Computed values

1. TaOBr₂ [C2/m]: r²SCAN+D4 mass per unit volume 6.42 g cm⁻³